Calculated properties

Crystal	Symmetry	System	Functional	Remark	Result	experimental value
GaInSb2	P3m1	-	revPBE	-	minimum optical phonon frequency ω_min at the Γ point (imaginary modes negative) 35.17 1/cm	-
InGaAl2O6	R3	at 2 GPa	PET-OMat-S (machine-learned potential)	-	average volume per atom 10.0 Å3/atom	-
BaHfFe2Si2	P4mm	+0.8% biaxial strain in the (100) plane	LDA	-	average volume per atom 19.3 Å3/atom	-
RuIr	P4/mmm	-	r2SCAN	-	average volume per atom 13.9 Å3/atom	-
SnCd3Se2Te2	Pm	-	rVV10	-	density of states within about 0.2 eV of the Fermi energy 0.274 states/eV per atom	-
SnWO5	Pm	at 20 GPa	PBE	-	cell length a 3.634 angstrom; lattice parameter b 3.679 angstrom; c-axis length 6.278 angstrom; density 7.572 g/cm^3; average nearest-neighbor distance ⟨d_NN⟩ 1.874 angstrom; d_max from O to its first coordination shell 2.096 angstrom	-
FeSb2	Pnnm	-	SCAN	doubtful: it includes the strain energy of another functional's geometry	ΔH_f 0.05 eV per atom	formation enthalpy = -15.1 kJ/mol (298 K)
WSiC2	P3m1	-	PW91	-	density of states within about 0.2 eV of the Fermi energy 0.359 states/eV per atom	-
Ba2YTi3O8	P4/mmm	+4.5% shear strain between [001] and [100]	PET-OMAD-S (machine-learned potential)	-	E_strain 7.654 meV/atom; shearing stress 4.332 GPa	-
InAlS3	P6_3/mmc	-1% uniaxial strain along [11-20]	LDA	-	average volume per atom 19.9 Å3/atom	-
LaB6	Pm-3m	+1.5% biaxial strain in the (001) plane	vdW-DF-cx	-	density of states within about 0.2 eV of the Fermi energy 0.133 states/eV per atom	-
CoAl	P3m1	-	revTPSS	-	magnetization M 0.63 μB/atom	-
TaNbAsP	Imm2	-	PET-OMAD-S (machine-learned potential)	-	average volume per atom 16.3 Å3/atom	-
Pb2SSe	Imma	-	PET-MAD-S 1.6 (machine-learned potential)	-	ΔH_f -0.69 eV per atom	-
BaZrAl8	C2/m	-	PBEsol	-	density of states within about 0.2 eV of the Fermi energy 0.398 states/eV per atom	-
SrCuO2	P4/mmm	on the lattice of CaCuO2	PBE	-	density of states within about 0.2 eV of the Fermi energy 0.179 states/eV per atom; average Fermi velocity 6.667 10⁵ m/s	-
NiPtAgAl	F-43m	-	AM05	-	ΔH_f -0.34 eV per atom	-
InI	Cmcm	+1.6% uniaxial strain along [010]	PBEsol	-	electron effective mass 0.18 mₑ	-
rhombohedral BiAlO3	R3c	started as R3c	PBEsol	-	average volume per atom 11.0 Å3/atom	-
MgZnSn2O6	R3	on the lattice of CdZnSn2O6	HSE06	-	calculated lowest direct bandgap 3.300 eV	-
MgSiSb2O8	Amm2	-	HSE06@PBE	-	calculated lowest direct bandgap 2.993 eV	-
Ni4GeSi	Pmc2_1	-2.4% biaxial strain in the (100) plane	PET-OMat-S (machine-learned potential)	-	E_strain 10.38 meV/atom; ⟨σ_∥⟩ (tension positive) -6.357 GPa	-
α′-Ag3In	-	-	PBEsol	-	density of states within about 0.2 eV of the Fermi energy 0.291 states/eV per atom	-
Ni3Au	Fm-3m	-	PBE	-	average volume per atom 12.8 Å3/atom	-